Simulation summary

Within r2SCAN ΔSCF on r2SCAN+rVV10 geometries, a surface Zr atom (bonded to 6 O, and to F of the adsorbate; 1.5 Å below the adsorbate-free surface's top heavy atom) beside reacted XeF2 (split into Xe (with no bond to the surface) and 2 × F (on Zr)) on hydroxyl-covered monoclinic ZrO2(-111) with a bridging OH density of 4.5 × 10¹⁴ cm⁻² (adsorbed at a surface density of 0.75 × 10¹⁴ per cm²) (remark: its lab check passed, but had no case like this; other products may be lower; less sure for a transition metal in a compound) is found to have a Zr 3d5/2 chemical shift referenced to the substrate's own Zr 3d5/2 line of -0.13 eV, an initial-state Zr 3d5/2 chemical shift referenced to the substrate signal of -0.35 eV and a final-state (screening) contribution to the Zr 3d5/2 binding energy shift from the substrate line of 0.22 eV.